Calculated properties

| Compound | System | Theory | Remark | log10 of the rate per empty site in s⁻¹ for gas-phase reactant at 1 Torr crossing the barrier at 25 °C | log10 of the rate per empty site in s⁻¹ for gas-phase reactant at 1 Torr crossing the barrier at 250 °C | log10 of the rate per empty site in s⁻¹ for gas-phase reactant at 1 Torr crossing the barrier at 600 °C | log10 of the surface reaction rate constant in s⁻¹ at 25 °C, from the adsorbed state | log10 of the surface reaction rate constant in s⁻¹ at 250 °C, from the adsorbed state | log10 of the surface reaction rate constant in s⁻¹ at 600 °C, from the adsorbed state |
|---|---|---|---|---|---|---|---|---|---|
| hydroxylated α-cristobalite SiO₂(101) with 4.9 single silanols per nm² | etch step (*NH)3SiF + H2O(g) → (*NH)2SiF(OH) + *NH2 (H2O breaking the Si-N back bond; NH in place of three of the site's O neighbours), cell area 1.63 nm² | transition-state theory on ωB97M-V//r2SCAN+rVV10 | r2SCAN+rVV10 missed its lab check on barriers | -14.1 | -7.4 | -3.7 | -13.5 | -2.6 | 3.2 |